DFT results

Compound	Symmetry	Theory	Remark	Configurational energy relative to the ordered C2/m structure containing 39% unlike pairs [meV/atom]
Sn3S4Se2	No. 8	LDA (VWN)	doubtful: it includes the strain energy of another functional's geometry	1.478